Within r²SCAN+rVV10, a surface Ti atom (bonded to 5 O, and to Cl of the adsorbate; 0.8 Å below the adsorbate-free surface's top heavy atom; one of 2 alike) beside intact adsorbed MoOCl4 on bare anatase TiO2(101) (coverage 0.86 per nm²) (remark: partly dissociated, with a bond stretched by over 18%; at best metastable, as a reacted form is lower) is found to have a minimum bond distance r_min(Ti–O) of 1.83 Å, a maximum bond distance r_max(Ti–O) of 2.06 Å and a length of the Ti-Cl bond to the adsorbed species of 2.65 Å.
The etch step CH3F(g) → CH3 (on 1 Si) + F (on 1 Si) (CH3F breaking its C-F bond) on bare Si(111), with adatoms and rest atoms (2×2) (1.54 nm² cell) was studied in r²SCAN+rVV10, where its ZPVE correction to the activation barrier from the adsorbed state equals -0.03 eV, its ZPE correction to the transition-state energy (vs. separated reactants) equals 0.00 eV, its ZPE contribution to the adsorption energy of the unreacted adsorbed state equals 0.02 eV and its difference in zero-point vibrational energy between the product and the separated reactants equals 0.00 eV.
Within rev-vdW-DF2, the reaction NiCp(NO)* → Ni(Cp)* + NO* on Ni-terminated δ-Ni2Si(100) (axes b < a < c) (remark: this method missed its lab check; an adsorbate's ring lies on the surface, and has nearly left its metal) is found to have an activation energy from the adsorbed reactant of 0.61 eV.
S diffusion along the coincidence interface of Ru(0001) with Si-terminated 3C-SiC(111) (matched at 4:3 surface cells, rotated by 30°, SiC strained by 1.4% and 1.4%) was studied in PBEsol (remark: the same calculation in r2SCAN missed its lab check; an idealized interface), where its relative stability of substitutional S (energy above the lowest-energy S state there) equals 0.00 eV, its energy of the S–vacancy complex on Ru sites above the most stable S configuration there equals 1.31 eV and its excess energy of interstitial or interstitialcy S over the most favorable S state there equals 1.28 eV.
the reaction CH3CH2I* → C2H5* + I* on Ru(0001) precovered with 1.3 dmpd per nm² (1.59 nm² cell, dmpd: 2,4-dimethylpentadienyl) was studied in RPBE//rev-vdW-DF2 (remark: any barrier to entering the layer is left out; further bonds break past the saddle), where its energy of the activated complex relative to the reactant in the gas phase equals -0.01 eV.
Within HSE06 (partly with r²SCAN force constants) + T-matrix and Boltzmann transport, Cr_{C} in cubic diamond (C) (q = -1, 1 unpaired spin, defect density 1e20 cm⁻³, without phonon-carrier scattering) (remark: the same calculation in r2SCAN missed its lab check on dopants that give free carriers; leaves out scattering by the defect's spin or reorientation; rough, as its electronic state depends on the k-points) is found to have an avg. phonon-defect scattering rate (ΔIFC only, f = 4 THz) of 0.32 ns⁻¹, an avg. phonon-defect scattering rate (ΔIFC only, f = 6 THz) of 1.8 ns⁻¹, an avg. phonon-defect scattering rate (ΔIFC only, f = 8 THz) of 6.9 ns⁻¹, an avg. phonon-defect scattering rate (ΔIFC only, f = 12 THz) of 210 ns⁻¹, an avg. phonon-defect scattering rate (ΔIFC only, f = 16 THz) of 160 ns⁻¹ and an avg. phonon-defect scattering rate (ΔIFC only, f = 24 THz) of 110 ns⁻¹.
Within r²SCAN+rVV10, α-In₂Se₃-type monolayer In₂SeTe₂ (Te-In-Se-In-Te, bottom to top) (in a form with both metals fourfold, on its own relaxed lattice) (remark: not checked against measurements) is found to have a ΔE relative to the polar phase of 102.19 meV per 5-atom cell.
Within r²SCAN+rVV10, layered hexagonal (held flat) GaN with As on 2.08% of the anion sites (stress-free, Ga48N47As cell) (remark: not checked against measurements) is found to have a unit-cell dimension a of 3.313 Å and a c of 4.786 Å.